DFT results

Ag1 P2 V1 (R-3m) was studied in vdW-DF-C09 (remark: doubtful), where its N(E) within ~0.2 eV of EF equals 0.333 states/eV per atom.
Within PBE, B1 Fe1 Mo1 (Fmmm) ((001) in-plane biaxial strain of +3%) is found to have a unit cell dimension a of 4.678 angstrom, a lattice constant b of 7.714 angstrom, a c-axis lattice parameter of 7.493 angstrom, a ρ of 7.988 g/cm^3, an average nearest-neighbor distance ⟨dNN⟩ of 2.305 angstrom and a d_min(Fe–first shell) of 2.320 angstrom.
Within r2SCAN, Cd1 S2 Zn1 (P-4m2) is found to have an E_form of -0.89 eV per atom.
Al1 As3 In2 (Imm2) (using the In2AlP3 cell parameters) was studied in PBEsol (remark: doubtful), where its εs equals 13.5.